Computed values

HISS run on interstitial O close to the a-Al2O3/(-201)-oriented β-Ga2O3 interface, 4.2 Å into the β-Ga2O3 from interface 1, bonded to 2 O at charge +2, bonded to 3 Ga at charge -2 (remark: one site in one model; not converged with the cell's size; the same calculation in HSE06 missed its lab check) finished: effective U for charge state -1 = -0.86 eV
DFT-HSE06 run on oxygen interstitial (O_i) in the vicinity of the SiO2–4H-SiC(11-20) interface, 1.7 Å into the 4H-SiC from interface 2, bonded to 3 Si at charge +2, bonded to 1 C + 1 Si at charge -2 (remark: one site in one model; includes a wider rearrangement of the stack; the defect moves or rebonds away from this site; not converged with the cell's size; this method missed its lab check) finished: effective U for charge state +1 = -1.27 eV
TASK run on interstitial H in the near-interface region of the HfO2/Ga-terminated GaAs(001) system, 0.7 Å into the amorphous HfO2 from interface 2, the lower cation-terminated (001) face of GaAs against HfO2, bonded to 1 O at charge +1, bonded to 1 O at charge -1 (remark: one site in one model; the H stays a proton, with its electrons on the stack's own atoms; the same calculation in HSE06 missed its lab check) finished: effective U for charge state 0 = -1.04 eV
DFT-r2SCAN run on N_O near the SiO2/GaN heterointerface on the polar faces, 6.0 Å into amorphous SiO2 from interface 2 (N face, (000-1), of GaN), site bonded to 2 Si (remark: one site in one model; a lower electronic state wasn't relaxed; includes a wider rearrangement of the stack; not converged with the cell's size; the same calculation in HSE06 missed its lab check) finished: effective U for charge state +2 = 1.08 eV
HISS run on Al vacancy near the interface of SiO2 on polar Al0.25Ga0.75N surfaces, 3.1 Å from interface 1 toward the Al0.25Ga0.75N bulk, metal-polar (0001) Al0.25Ga0.75N/SiO2 boundary, bonds to 4 N (remark: one site in one model; includes a wider rearrangement of the stack; not converged with the cell's size; the same calculation in HSE06 missed its lab check) finished: effective U for charge state -2 = 0.18 eV
DFT-r2SCAN run on an O vacancy near the interface of SiO2 on Ge(001), 0.7 Å into the amorphous SiO2 from interface 2, at a site bonded to 1 Ge + 1 Si (remark: one site in one model; the same calculation in HSE06 missed its lab check) finished: effective U for charge state +1 = -1.30 eV
TASK run on near-interfacial V_O in an amorphous La2O3/SiO2 bilayer, both layers amorphous, distance to interface 2 = 1.5 Å, in a-SiO2, nearest neighbors 1 × La, 2 × Si (remark: one site in one model; includes a wider rearrangement of the stack; not converged with the cell's size; the same calculation in HSE06 missed its lab check) finished: effective U for charge state +1 = 0.35 eV
HISS run on oxygen interstitial near the heterointerface of an amorphous Al2O3 film on amorphous InGa3Zn2O8, distance to interface 1 = 0.2 Å, in a-InGa3Zn2O8, CN(O) = 1 at q = +2, CN(Ga) = 2 and CN(Zn) = 2 at q = -2 (remark: one site in one model; includes a wider rearrangement of the stack; the defect moves or rebonds away from this site; its depth differs with its charge; the same calculation in HSE06 missed its lab check) finished: effective U for charge state 0 = 0.75 eV